Calculated properties

compound  symmetry  case  method  hole mass (harmonic mean over directions) [m_e]
ZnInAsSe  R3m  -  EV93  0.161
Ca2Mg4Se3S3  P2/c  2 + 2 superlattice  SCAN  0.516
triclinic InHS  P-1  -  DFT (LDA)  1.972
monoclinic Ga2AlInPAs3  Pm  3/3 SL  hybrid DFT (HSE06)  0.213